{"formula": "MoS2 grown at 700 °C (anion share 0.1) with Nb at a doping level of 10^19 cm⁻³", "xc": "VASP (PBEsol with hybrid band edges)", "remark": "in holes, at the solubility limit", "log10 of the doping limit per cm³": 18.41}
{"formula": "SnSe grown at 300 °C (anion share 1) with Na at a doping level of 10^18.85 cm⁻³", "xc": "HSE (33% exact exchange) defect energies in mass action", "remark": "in holes, at the solubility limit", "log10 of the doping limit per cm³": 18.76}
{"formula": "WS2 grown at 900 °C (anion share 0) with Ta at a doping level of 10^19 cm⁻³", "xc": "VASP (PBEsol with hybrid band edges)", "remark": "in holes, at the solubility limit", "log10 of the doping limit per cm³": 19.92}
{"formula": "ZnTe grown at 920 °C (anion share 0.38) with As at a doping level of 10^17.4 cm⁻³", "xc": "VASP (PBEsol with hybrid band edges)", "remark": "in holes, at the solubility limit", "log10 of the doping limit per cm³": 19.26}
{"formula": "gallium-doped germanium grown at 600 °C with a dopant concentration of 10^20.25 cm⁻³", "xc": "VASP (PBEsol with hybrid band edges)", "remark": "in holes, at the solubility limit", "log10 of the doping limit per cm³": 20.39}
{"formula": "WSe2–WS2 mixed crystal with 35% WS2 and Ta impurities at a density of 10^19 cm⁻³ (growth conditions: 900 °C, anion share 0.6)", "xc": "VASP (PBEsol with hybrid band edges)", "remark": "in holes, at the solubility limit", "log10 of the doping limit per cm³": 20.58}
{"formula": "aluminum-doped 4H-SiC with a doping concentration of 10^18.4 cm⁻³, grown at 1650 °C and anion share 1", "xc": "HSE06 defect energies in mass action", "remark": "in holes, at the solubility limit", "log10 of the doping limit per cm³": 18.37}
{"formula": "SnS grown at 360 °C (anion share 1) with Na at a doping level of 10^18.6 cm⁻³", "xc": "HSE (33% exact exchange) defect energies in mass action", "remark": "in holes, at the solubility limit", "log10 of the doping limit per cm³": 19.29}